First-principles data

compound; case; theory; remark; defect segregation energy with respect to bulk HfO₂ (negative = bound) [eV]
O-vacancy hopping along the (-101) twin boundary in monoclinic HfO₂; defect charge 0; DFT-r2SCAN; "this method missed its lab check; not relaxed in its magnetic state"; -0.17